Computed values

The reaction OH* + EtOH → OEt* + H2O (EtOH = ethanol) on amorphous Al2O3 film surface with an areal OH density of 7.2/nm² (simulation cell cross-section 1.11 nm²) was studied in ωB97M-V//r2SCAN+rVV10 (remark: r2SCAN+rVV10 missed its lab check on barriers; one patch of a glass that a learned potential made; the slab has a lower form), where its activation barrier (from the adsorbed state) equals 1.06 eV and its transition-state energy (relative to the separated reactants) equals -0.13 eV.

Within transition-state theory with Eckart tunneling on r2SCAN-D4//ωB97X-D3(BJ), gas-phase ligand exchange between RhCl(CO)2 and AlH(CH3)2 to form RhH(CO)2 and Al(CH3)2Cl (remark: not checked against measurements; in ωB97M-V at 300 °C it's limited by collisions, so only an upper bound; overstated, as the saddle lies below the reactants; the pair may be trapped as a complex) is found to have a log10 of the rate constant in cm³ molecule⁻¹ s⁻¹ (100 °C, high-pressure limit) of -9.5, a log10 of the rate constant in cm³ molecule⁻¹ s⁻¹ (200 °C, high-pressure limit) of -9.4, a log10 of the rate constant in cm³ molecule⁻¹ s⁻¹ (300 °C, high-pressure limit) of -9.4 and a log10 of the rate constant in cm³ molecule⁻¹ s⁻¹ (400 °C, high-pressure limit) of -9.4.

Within ωB97M(2)//PBE0-D3(BJ), the gas-phase reaction NbOCl3 → NbCl3 + O (remark: not checked against measurements) is found to have a reaction enthalpy at 298 K of 748.8 kJ/mol.

Within DFT-PBEsol, molybdenum replacing carbon in 4H-SiC (space group #186) (4H structure, Mo relaxed to an interstitial-like position next to the vacant hexagonal carbon site, defect charge +2) (remark: from a small supercell, whose images affect the defect strongly) is found to have a distance from Mo to C (the 3rd to 4th nearest C among the neighbors of Mo and of its starting site) of 2.37 Å, a stretching force constant between Mo and C (the 3rd to 4th nearest C among the neighbors of Mo and of its starting site) of 4.1 eV/Å², a distance from Mo to Si (the 4th to 5th nearest Si among the neighbors of Mo and of its starting site) of 2.43 Å, a stretching force constant between Mo and Si (the 4th to 5th nearest Si among the neighbors of Mo and of its starting site) of 8.5 eV/Å², a distance from Mo to Si (the 6th nearest Si among the neighbors of Mo and of its starting site) of 3.36 Å and a stretching force constant between Mo and Si (the 6th nearest Si among the neighbors of Mo and of its starting site) of -2.6 eV/Å².

the gas-phase reaction ZnH(OMe) → ZnH + OMe was studied in CCSD(T)//PBE0-D3(BJ) (remark: not checked against measurements), where its bond dissociation enthalpy at 298 K equals 380.2 kJ/mol.

F in place of N at the 180° domain wall on (10-10) in wurtzite GaN (the zigzag inversion boundary IDB*, charge +2, one defect per 99 Å² of wall, wall moving held flat) was studied in PBEsol on r2SCAN+rVV10 geometries (remark: not checked against measurements; uncorrected for its images' field, which can attract the wall), where its barrier for the wall to step through the defect (easier direction) equals 2.680 eV, its barrier for the wall to step through the defect (harder direction) equals 3.235 eV, its highest overall climb for the wall to pass the defect (easier direction) equals 3.661 eV and its highest overall climb for the wall to pass the defect (harder direction) equals 3.701 eV.

Substitutional indium in Si-I (net magnetization 1 μB (q = 0), 0 μB (q = -1)) was studied in hybrid DFT (HSE06) (remark: the carrier changes its orbital on the way; depends on the cell's size; from an extrapolated curve; such barriers missed their lab check, and real ones can be far lower), where its classical capture barrier from the configuration-coordinate curves (hole capture at charge -1) equals 0.08 eV.

Within DFT-PBEsol, pseudomorphic Ni on monolayer h-BN (remark: the same calculation in r2SCAN+rVV10 missed its lab check on wetting) is found to have an energy per atom to add monolayer 1 from the unstrained bulk metal (negative if it wets) of 1.57 eV, an energy per atom to add monolayer 2 from the unstrained bulk metal of -0.26 eV, an energy per atom to add monolayer 3 from the unstrained bulk metal of 0.03 eV, a change in surface energy from the first monolayer, against the bulk metal of 4.65 J/m² and a binding energy per atom of the first monolayer against free atoms (positive if bound) of 3.89 eV.

The reaction Hf(NMe2)4 → C8H23HfN4* + H* (by C-H scission; Hf(NMe2)4 = tetrakis(dimethylamido)hafnium) at a full inhibitor layer of (dimethylamino)dimethyl(octyl)silane (bound by SiMe2(nOct)(NMe2) → SiC12H28N* + ½ H2; 1.3 per nm²), less one molecule per cell, on clean Cu(111) surface (cell footprint 1.48 nm², gas pressure set to 10 Pa) was studied in transition-state theory on optB88-vdW//r2SCAN+rVV10 (remark: not checked against measurements; with estimated vibrations), where its Arrhenius activation energy of the reaction from the adsorbed state (250 °C) equals 0.82 eV, its log10 of the rate constant of the reaction from the adsorbed state in s⁻¹ (250 °C) equals 5.2, its log10 of the reverse rate constant in s⁻¹ (250 °C) equals 12.2 and its log10 of the reaction probability per collision (250 °C) equals -2.6.

Within r2SCAN ΔSCF, bismuth replacing silicon in α-quartz SiO2 (space group #154) (charge +1, atom: Si with 4 O at 1.60 to 1.67 Å, 3.3 Å from the defect) (remark: such values missed their lab check; the frozen core may make Si's shifts 10 to 20% too large) is found to have a core-level Si 2p binding-energy shift (relative to the perfect crystal) of 0.86 eV, an initial-state part of the Si 2p shift (relative to the perfect crystal) of 1.06 eV and a final-state (screening) part of the Si 2p shift (relative to the perfect crystal) of -0.20 eV.

Within DFT (r2SCAN), the 24 Zn atoms in amorphous-phase InGaZnO4 (defect-free quenched configuration #6) (remark: not checked against measurements; a learned potential made the glass) is found to have a mean initial-state Zn 1s binding-energy shift (of the 14 bonded to 4 O, relative to the mean of all) of 0.10 eV and a mean initial-state Zn 1s binding-energy shift (of the 10 bonded to 5 O, relative to the mean of all) of -0.15 eV.

The reaction [C2H5S]* + HfCl4 → Cl* + [C2H5S]HfCl3 at a full inhibitor layer of ethanethiol (bound by EtSH + OH* → C2H5S* + H2O; 3.3 per nm²) on amorphous HfO2 film surface with an areal OH density of 6.7/nm² (cell footprint 1.19 nm², gas pressure set to 10 Pa) was studied in transition-state theory on rev-vdW-DF2//r2SCAN+rVV10 (remark: not checked against measurements; from a constrained structure, not a true saddle; one patch of a glass that a learned potential made; the constraint may raise the top; the products lie above the transition state; with estimated vibrations), where its log10 of the rate constant of the reaction from the adsorbed state in s⁻¹ (250 °C) equals 5.0.